Compound; Space group; Functional; Reflectivity (450 nm) [%]; Reflectivity (550 nm) [%]; Reflectivity (633 nm) [%]; Reflectivity (650 nm) [%]
Mg6Pd5Cu; Immm; r2SCAN; 50; 66; 76; 78
LaCu2Ag; R-3m, No. 166; r2SCAN; 44; 54; 56; 58